clean Cu(111) vs. amorphous SiO2 with 4.1 OH/nm², initial uptake of HfCl4 after the inhibitor 1,2,4-triazole (100 Pa; a full layer wherever it stays), precursor pressure at the surface 10 Pa | transition-state theory on optB88-vdW//r2SCAN+rVV10 (no better than guessing on published processes) (remark: r2SCAN+rVV10 missed its lab check on sticking probabilities; first steps on ideal surfaces, not a film's selectivity; one patch of a glass that a learned potential made; the slab has a lower form; this approach missed its lab check on selectivity; uptake on Cu(111) is rough) | lg of the substrate-to-substrate uptake rate ratio, Cu(111) divided by SiO2, T = 150 °C: 0.0 | lg of the substrate-to-substrate uptake rate ratio, Cu(111) divided by SiO2, T = 250 °C: -0.1